At the SevenNet-l3i5 (machine-learned potential) level, substitutional Fe on the As site (Fe(As)) in enargite (Cu3AsS4) (1 in 4) shows a substitution energy E_sub of -0.74 eV.
According to r²SCAN, the (110) surface of In2Ge [Fm-3m] (7.2 Å film) (remark: doubtful) has an electronic density of states near the Fermi level (within about 0.2 eV) of 0.477 states/eV per atom.
At the SG4 level, Na2ScSbSe2S2 [P2/m] shows a hole conductivity effective mass (directional harmonic mean) of 0.333 m₀, a shear modulus (VRH average) of 28.70 GPa, a modulus of elasticity (Hill average) of 71.21 GPa, a maximum zone-centre phonon frequency ω_max of the modelled cell of 271.4 1/cm, a mixing energy relative to Na2ScSbSe4 and Na2ScSbS4 in the P2/m structure of 15.11 meV atom⁻¹ and a Poisson's ratio (Voigt–Reuss–Hill average) of 0.241.
According to PBEsol, a neutral Se vacancy defect (Va(Se)) (next to 3 Mn) in Mn3GaVSe8 [R3m] (26-atom cell) (remark: doubtful) has an electronic density of states near the Fermi level (within about 0.4 eV) of 0.461 states/eV per atom, a spin polarization ratio near the Fermi energy of -16.07 %, a M_tot per cell of 14.62 μ_B and a largest local magnetic moment (spin contribution) of 3.106 μ_B.
According to r2SCAN+SOC, a neutral Ar interstitial defect (Ar(i)) in Ba4ZnAl [P4/mmm] (24-atom cell) has an electronic density of states near the Fermi level (within about 0.4 eV) of 0.836 states/eV per atom.
According to r²SCAN, a neutral H interstitial defect (H(i)) in CaNi5 [P6/mmm] (36-atom cell) has an electronic density of states near the Fermi level (within about 0.4 eV) of 0.982 states/eV per atom, a spin polarization ratio near the Fermi energy of -62.52 %, a M_tot per cell of 14.58 μ_B and a largest local magnetic moment (spin contribution) of 0.611 μ_B.
At the r²SCAN level, SrYAgSSe2 [Cmcm] shows a hole conductivity effective mass (directional harmonic mean) of 0.526 m₀.
At the r²SCAN level, a Ba3SiO(001) slab [Pnma] (3.7 Å film) shows an electron affinity (EA) of 1.90 eV.
According to r²SCAN, BaMnP2Se8 [P-3] has an average volume per atom of 25.3 Å³/atom.
At the LDA level, the (10-10) surface of Ti3Ir2Ge3 [P-62m] (12.2 Å film) shows an electronic density of states near the Fermi level (within about 0.2 eV) of 0.887 states/eV per atom.
According to evGW@r2SCAN, a neutral Tl vacancy defect (Vac(Tl)) in Na2AgTlF6 [R3] (40-atom cell) has a theoretical largest energy gap near the Fermi level of 5.344 eV and a theoretical energy separation between the highest filled and lowest empty states of 5.344 eV.
At the PBEsol level, a FeCo4Al5(110) slab [P4/mmm] (6.0 Å film) shows an average nearest-neighbor distance of 2.396 angstrom, a film thickness t from the outermost nuclear positions of 4.228 angstrom and a minimum interatomic distance of 2.333 angstrom.
At the SevenNet-0 (machine-learned potential) level, Rh4CoAl5 [P4/mmm] shows an elastic modulus C44 of 61.19 GPa, a Poisson's ratio (Voigt–Reuss–Hill average) of 0.384, a polycrystalline longitudinal elastic wave velocity v_l of 5.734 km s⁻¹, an aggregate shear-wave velocity V_S of 2.485 km s⁻¹ and a Debye temperature Θ_D from the average sound velocity of 353.7 K.
At the r²SCAN level, substitutional Ta on the Y site (Ta(Y)) (site 1 of 3) in Y5Ag [P4/mmm] (1 in 20) shows a lattice parameter along the a axis of 3.559 angstrom, a c-axis length of 13.89 angstrom, an average distance from the impurity site to the 12 nearest atoms of 3.431 angstrom and a relative change in volume per atom of -3.300 %.
According to vdW-DF2, a SrRuZnP(101) slab [P4/nmm] (11.1 Å film) has a theoretical band gap of 0.00 eV.
According to HISS, MgNi2Te3 [P6322] has an average volume per atom of 20.4 Å³/atom.
At the TPSS level, K2PtIBr3 [Amm2] (remark: doubtful) shows a hole conductivity effective mass (directional harmonic mean) of 2.325 m₀.
At the MS-PBEl level, an Al2GeTe(110) slab [I-42d] (6.3 Å film) shows an E_vac − E_VBM of 4.93 eV.
At the PBEsol level, a neutral Cs vacancy in CsGeBrI2 [P1] (30-atom cell, from the pure elements) (remark: doubtful) shows an E_form of 3.49 eV.
According to r²SCAN, NbCo3C4 [Pm-3m] has an electronic density of states near the Fermi level (within about 0.4 eV) of 0.436 states/eV per atom, a shear modulus (VRH average) of 151.6 GPa, a modulus of elasticity (Hill average) of 388.1 GPa, a Poisson's ratio (Voigt–Reuss–Hill average) of 0.280, a polycrystalline longitudinal elastic wave velocity v_l of 8.212 km s⁻¹ and an aggregate shear-wave velocity V_S of 4.537 km s⁻¹.
According to PET-OMat-S (machine-learned potential), Sc4ZrAg [P4/mmm] has an elastic modulus C44 of 40.10 GPa, a Poisson's ratio (Voigt–Reuss–Hill average) of 0.318, a polycrystalline longitudinal elastic wave velocity v_l of 4.640 km s⁻¹, an aggregate shear-wave velocity V_S of 2.397 km s⁻¹ and a Debye temperature Θ_D from the average sound velocity of 280.8 K.
At the PBEsol level, YFe4Sn6 [I-42m] shows a net magnetic moment μ of 0.09 Bohr magnetons per atom.
According to r2SCAN+SOC, a Ta5W4Al(101) slab [P4/mmm] (9.6 Å film) has a vacuum work function of 3.97 eV.
At the TASK level, RbNbCl6 [R-3] (remark: doubtful) shows an electron effective mass m* of 3.82 m₀.
At the HSE06 level, a Ru2Co2NiSi10(100) slab [C2/m] (9.1 Å film) shows a vacuum work function of 4.34 eV.
At the LDA level, CuAu-ordered GaP0.5As0.5 (under +1% of biaxial strain in the (001) plane) shows a theoretical largest energy gap near the Fermi level of 0.880 eV and a theoretical energy separation between the highest filled and lowest empty states of 0.880 eV. Experiment gives unstrained GaP0.5As0.5 (alloy, F-43m) a band gap of 2.05 eV.
At the LDA level, the (10-10) face of kotulskite (palladium monotelluride) (7.2 Å film) shows a surface energy σ of 0.74 J m-2.
According to PBEsol, a Nb4CrN5(100) slab [I4/m] (3.4 Å film) has an average nearest-neighbor distance of 1.996 angstrom, a film thickness t from the outermost nuclear positions of 3.011 angstrom and a minimum interatomic distance of 1.944 angstrom.
At the HSE06 level, BaCaMg4Bi4 [Cmmm] shows a theoretical band gap of 0.16 eV.
According to SevenNet-0+D3(BJ) (machine-learned potential), Ba3SiS2O3 [R3m] has an average volume per atom of 23.2 Å³/atom.
At the HSE06 level, a SrZrPdTe3(010) slab [P21/m] (4.1 Å film) shows a theoretical band gap of 1.48 eV.
According to r²SCAN, substitutional Ta on the Nb site (Ta(Nb)) in HfNb2C3 [P-3m1] (1 in 8) has a lattice parameter along the a axis of 3.206 angstrom, a c-axis length of 7.834 angstrom, an average distance from the impurity site to the 6 nearest atoms of 2.239 angstrom and a relative change in volume per atom of -0.117 %.